Calculated properties

formula & space group & theory & remark & ΔE$_f$ [eV per atom] \\
\hline
RbBiOTe & R3m & r2SCAN & - & -0.88 \\
In$_2$LuAlSe$_6$ & R3, No. 146 & r²SCAN+SOC & - & -1.04 \\
Sr3SbBr3 & Pm-3m & HSE06 & doubtful: it includes the strain energy of another functional's geometry & -1.98 \\
BiAlO$_3$ & Cm, No. 8 & PBEsol & - & -2.15 \\